DFT results

Q: What does optB88-vdW//rev-vdW-DF2 give for the reaction Ru(C6H6)(tmm)* → Ru(tmm)* + C6H6* on Ru(0001) precovered with 10.1 O per nm² (1.59 nm² cell, tmm: trimethylenemethane) (remark: the same calculation in rev-vdW-DF2 missed its lab check on clean surfaces' barriers; the path may rise further; only an estimate, as no saddle converged)?
A: The activation energy (E_a) relative to the adsorbed reactant state is 0.59 eV and the transition-state energy relative to the gas-phase reactant is -0.62 eV.

Task: estimate the r²SCAN+rVV10//rev-vdW-DF2 result for the reaction Rh(EtCp)(cod)* → Rh(EtCp)* + cod* on Rh(111) precovered with 10.2 H per nm² (1.57 nm² cell, cod: 1,5-cyclooctadiene) (remark: the same calculation in rev-vdW-DF2 missed its lab check on clean surfaces' barriers; DFT didn't follow the whole path; the slab's lower magnetic state isn't used).
Answer: activation energy (E_a) relative to the adsorbed reactant state 1.53 eV

Q: What does RPBE//rev-vdW-DF2 give for the surface reaction cyclo[C(CH)CCCCH(O)](a) → CHC(C)CH(O)CC(a) on the Ir(100) facet?
A: The activation energy (E_a) relative to the adsorbed reactant state is 0.81 eV.

Q: What does optB88-vdW//rev-vdW-DF2 give for the reaction HfCp2(NH)* → HfCp2N* + H* on Hf/N-terminated HfN(100) (remark: the same calculation in rev-vdW-DF2 missed its lab check; an adsorbate's ring lies on the surface, and has nearly left its metal)?
A: The activation energy (E_a) relative to the adsorbed reactant state is 1.85 eV.

Task: estimate the rev-vdW-DF2 result for Br loss from NbBr5* to give NbBr4* and Br* on the Si-terminated (10-12) facet of NbSi2 already carrying 7.8 Cl adatoms per nm² (supercell area of 1.53 nm²) (remark: this method missed its lab check on clean surfaces' barriers; the surface itself rearranges; an adsorbed state may be short-lived; the layer has a lower arrangement that the search missed; the layer rearranges into a higher form than its reference, and a lower one may exist).
Answer: activation energy (E_a) relative to the adsorbed reactant state 0.60 eV

Q: What does rev-vdW-DF2 give for *Al(CH3CH(CH2)CH3)3Cl → *Al(CH3CH(CH2)CH3)2Cl + *CH3CH(CH2)CH3 on NiAl(100) (Al-terminated) (remark: this method missed its lab check)?
A: The activation energy (E_a) relative to the adsorbed reactant state is 0.34 eV.

Task: estimate the RPBE//rev-vdW-DF2 result for the reaction Al(C2H5)(acac)* → Al(acac)* + C2H5* on Al/Cu-terminated θ-CuAl2(101) (acac: acetylacetonate).
Answer: activation energy (E_a) relative to the adsorbed reactant state 0.90 eV

Q: What does RPBE//rev-vdW-DF2 give for the decomposition of surface-bound CH to surface-bound carbon and hydrogen atoms on aluminum/ruthenium-terminated RuAl(110)?
A: The activation energy (E_a) relative to the adsorbed reactant state is 1.01 eV.

Task: estimate the RPBE//rev-vdW-DF2 result for HN(CH3)2* dissociation to N(CH3)2* + H* on the (110) face of Al-terminated D0₂₃ (ZrAl3-type) ZrAl3.
Answer: activation energy (E_a) relative to the adsorbed reactant state 1.08 eV and transition-state energy relative to the gas-phase reactant 0.45 eV

Task: estimate the rev-vdW-DF2 result for the reaction Si3H8* → SiH3SiH2* + SiH3* on Ni/Si-terminated NiSi(111) precovered with 1.9 (EtCp) per nm² (supercell area of 1.54 nm²) (remark: this method missed its lab check on clean surfaces' barriers; the barrier may be too high, as the path starts above the reactants' lowest state; the saddle has no imaginary mode on a rigid slab; an earlier saddle may be higher).
Answer: activation energy (E_a) relative to the adsorbed reactant state 0.67 eV, reverse activation barrier from the separately adsorbed products 2.09 eV and transition-state energy relative to the gas-phase reactant 0.04 eV

Q: What does optB88-vdW//rev-vdW-DF2 give for decomposition of adsorbed Zn(C2H5)2 to adsorbed Zn(C2H5) and adsorbed C2H5 on Mo(110) with 5.3 preadsorbed Br atoms per nm² (supercell area of 1.12 nm²) (remark: the same calculation in rev-vdW-DF2 missed its lab check on clean surfaces' barriers; the layer rearranges into a higher form than its reference, and a lower one may exist)?
A: The activation energy (E_a) relative to the adsorbed reactant state is 0.07 eV, the transition-state energy relative to the gas-phase reactant is -1.13 eV and the difference in gas-referenced transition-state energy between the covered and clean surfaces (covered − clean) is 0.56 eV.

Task: estimate the optB88-vdW//rev-vdW-DF2 result for the splitting of SiH3N(CH3)2* into N(CH3)2* and SiH3* on the silicon-terminated (110) face of Mo3Si already carrying 8.9 adsorbed chlorine atoms per square nanometer (supercell area of 1.35 nm²) (remark: the same calculation in rev-vdW-DF2 missed its lab check on clean surfaces' barriers; the surface itself rearranges; the layer rearranges into a higher form than its reference, and a lower one may exist).
Answer: activation energy (E_a) relative to the adsorbed reactant state 3.11 eV and transition-state energy relative to the gas-phase reactant 2.57 eV